Simulation summary

An Ir-on-Hf substitution in monoclinic hafnia in P2_1/c, monoclinic (charge -2, spin 1/2, about C1 symmetry, nucleus: O with 3 Hf at 2.04 to 2.13 Å, 3.03 Å from the atom with the most spin) was studied in HSE06 hybrid DFT (remark: this charge is never the stable one; the sign means little, as η is near 1), where its quadrupole coupling eQVzz/h of ¹⁷O equals 0.72 MHz and its field-gradient asymmetry η equals 0.94.